DFT results

When CaZrV₂O₈ in #119 is calculated with r2SCAN meta-GGA, the mean atomic volume is 12.6 Å³/atom.